Computed values

formula  symmetry  system  method  density of states at the Fermi level [states/eV per atom]
gamma-TiCu  P4/nmm  (100) surface, 7.7 Å film  DFT (PBEsol)  0.967